First-principles data

According to LDA, BeCd3Se2Te2 [C2] (remark: doubtful: it includes the strain energy of another functional's geometry) has an alloy formation enthalpy from the I-42d parent compounds Be2SeTe and Cd2SeTe of 14.64 meV atom⁻¹.